optB88-vdW//r2SCAN+rVV10 gives the reaction SiH3(nBu) → SiH2(nBu)* + H* (with one of the surface's OH pulled off it and onto the Si in the product's settled form, so that the unit has no bond to the surface; SiH3(nBu) = butylsilane) on a-HfO2 (6.7 OH/nm²) (A = 1.19 nm² per cell) (remark: not checked against measurements; a product has no bond to the surface, and might desorb; one patch of a glass that a learned potential made) a reaction energy from the separated reactants to the adsorbed products, with the surface annealed of -0.30 eV.